DFT results

Compound	Symmetry	measured	Method	Result
ZnCu2GeTe3S	Cm, no. 8	-	r²SCAN+rVV10	mass density 5.78 g/cm3; energy above the convex hull of competing phases 61 meV/atom; crystal binding energy relative to isolated atoms 3.34 eV/atom; total DOS at the Fermi energy 0.01 per eV per atom
Fe6GaAl5	Cmmm	-	r2SCAN	mass density 5.84 g/cm3; energy above the convex hull of competing phases -4 meV/atom; crystal binding energy relative to isolated atoms 4.30 eV/atom; total DOS at the Fermi energy 0.22 per eV per atom
α-Nb2C	Pnma, no. 62	Nb2C (hexagonal, P63/mmc): cohesive energy 8.1 eV per atom (atomization energy from thermochemical data at 298 K); Nb2C (β, hexagonal): density 7.85 g/cm³ (X-ray density)	r2SCAN	mass density 7.78 g/cm3; energy above the convex hull of competing phases -65 meV/atom; crystal binding energy relative to isolated atoms 7.40 eV/atom; total DOS at the Fermi energy 0.20 per eV per atom
Bi(N3)3	P-1	-	r²SCAN+D4	mass density 4.06 g/cm3; energy above the convex hull of competing phases 576 meV/atom
Fe4AlSi3	R3	-	r2SCAN	mass density 6.12 g/cm3; energy above the convex hull of competing phases 36 meV/atom; crystal binding energy relative to isolated atoms 4.79 eV/atom; total DOS at the Fermi energy 0.58 per eV per atom
ordered Mg0.5Zn0.5Te0.5Se0.5	P3m1, no. 156	-	r2SCAN	mass density 4.45 g/cm3; energy above the convex hull of competing phases 28 meV/atom; crystal binding energy relative to isolated atoms 2.99 eV/atom
Hf4ScN5	R-3m, no. 166	-	r2SCAN	mass density 11.93 g/cm3; energy above the convex hull of competing phases 22 meV/atom; crystal binding energy relative to isolated atoms 7.32 eV/atom; total DOS at the Fermi energy 0.28 per eV per atom
ZrHf3BN3	R3m, no. 160	-	r2SCAN	mass density 11.46 g/cm3; energy above the convex hull of competing phases 84 meV/atom; crystal binding energy relative to isolated atoms 7.27 eV/atom; total DOS at the Fermi energy 0.22 per eV per atom
V2Ba3O3S4	P63, no. 173	-	r²SCAN+rVV10	mass density 4.35 g/cm3; energy above the convex hull of competing phases -23 meV/atom; crystal binding energy relative to isolated atoms 5.56 eV/atom
InGeSe	R-3m, no. 166	-	r²SCAN+rVV10	mass density 5.41 g/cm3; energy above the convex hull of competing phases 6 meV/atom; crystal binding energy relative to isolated atoms 3.57 eV/atom
wurtzite-derived Mg2PN3	-	-	r²SCAN+rVV10	mass density 3.14 g/cm3; energy above the convex hull of competing phases -247 meV/atom; crystal binding energy relative to isolated atoms 4.77 eV/atom
ordered Zr0.5Ti0.5Te2	P2/m, no. 10	-	r²SCAN+rVV10	mass density 6.18 g/cm3; energy above the convex hull of competing phases 15 meV/atom; crystal binding energy relative to isolated atoms 4.41 eV/atom; total DOS at the Fermi energy 0.33 per eV per atom
Ga6Mn2Hf3	Pmmn, no. 59	-	r2SCAN	mass density 9.73 g/cm3; energy above the convex hull of competing phases -12 meV/atom; crystal binding energy relative to isolated atoms 4.33 eV/atom; total DOS at the Fermi energy 0.49 per eV per atom
Ni5GeO4(BO3)2	Pmc21	-	r²SCAN+U	mass density 5.44 g/cm3; energy above the convex hull of competing phases 48 meV/atom
CaTi2SnO6	Amm2	-	r2SCAN	mass density 4.54 g/cm3; crystal binding energy relative to isolated atoms 6.14 eV/atom
InSbTe3	R3m	-	r²SCAN+rVV10	mass density 6.40 g/cm3; energy above the convex hull of competing phases 15 meV/atom; crystal binding energy relative to isolated atoms 2.85 eV/atom
ZrNbN	P4/nmm	-	r2SCAN	mass density 7.59 g/cm3; energy above the convex hull of competing phases 41 meV/atom; total DOS at the Fermi energy 0.46 per eV per atom
Ni6Fe	R-3, no. 148	-	r2SCAN	mass density 9.05 g/cm3; energy above the convex hull of competing phases 29 meV/atom; crystal binding energy relative to isolated atoms 4.70 eV/atom; total DOS at the Fermi energy 0.94 per eV per atom
SnBi2Se4	R-3m, no. 166	-	rev-vdW-DF2	mass density 7.08 g/cm3; energy above the convex hull of competing phases -1 meV/atom
In2CuMg	Cmcm, no. 63	-	r²SCAN+rVV10	mass density 6.65 g/cm3; energy above the convex hull of competing phases 19 meV/atom; crystal binding energy relative to isolated atoms 2.90 eV/atom; total DOS at the Fermi energy 0.24 per eV per atom
Sr2Ti3O8	C2/m	-	r²SCAN+U	mass density 4.27 g/cm3; energy above the convex hull of competing phases 43 meV/atom
SbSe2	P-3m1, no. 164	-	r²SCAN+rVV10	mass density 5.83 g/cm3; energy above the convex hull of competing phases 57 meV/atom; crystal binding energy relative to isolated atoms 2.92 eV/atom; total DOS at the Fermi energy 0.52 per eV per atom
Sn3SrSe4	Pm, no. 6	-	r²SCAN+rVV10	mass density 5.69 g/cm3; energy above the convex hull of competing phases 31 meV/atom; crystal binding energy relative to isolated atoms 3.82 eV/atom
Cd2HgS3	Cmc21, no. 36	-	r²SCAN+rVV10	mass density 5.72 g/cm3; energy above the convex hull of competing phases 17 meV/atom; crystal binding energy relative to isolated atoms 2.69 eV/atom
GaTb3O6	Cmc21, no. 36	-	r²SCANh	mass density 7.98 g/cm3; energy above the convex hull of competing phases -6 meV/atom
Bi4InLa2	P-4m2, no. 115	-	r²SCAN+rVV10	mass density 8.91 g/cm3; energy above the convex hull of competing phases 14 meV/atom; crystal binding energy relative to isolated atoms 3.79 eV/atom; total DOS at the Fermi energy 0.26 per eV per atom
TeSe2	P-3m1, no. 164	-	r²SCAN+rVV10	mass density 5.76 g/cm3; energy above the convex hull of competing phases 12 meV/atom; crystal binding energy relative to isolated atoms 2.64 eV/atom
Ir3UB2	P6/mmm, no. 191	-	r2SCAN	mass density 17.10 g/cm3; energy above the convex hull of competing phases -15 meV/atom; crystal binding energy relative to isolated atoms 7.15 eV/atom; total DOS at the Fermi energy 0.37 per eV per atom
Al2SiTe	I-42d, no. 122	-	r2SCAN	mass density 3.30 g/cm3; energy above the convex hull of competing phases 36 meV/atom; crystal binding energy relative to isolated atoms 3.73 eV/atom
SmCu3Fe4O12	Im-3	-	r2SCAN	mass density 6.45 g/cm3; energy above the convex hull of competing phases -4 meV/atom; total DOS at the Fermi energy 0.17 per eV per atom
Mn6La2SrGe6	I4/mmm, no. 139	-	r2SCAN	mass density 6.29 g/cm3; energy above the convex hull of competing phases 4 meV/atom; crystal binding energy relative to isolated atoms 4.09 eV/atom; total DOS at the Fermi energy 0.44 per eV per atom
Pr3Cu4Si4	Immm	-	r2SCAN	mass density 6.46 g/cm3; energy above the convex hull of competing phases 76 meV/atom; total DOS at the Fermi energy 0.23 per eV per atom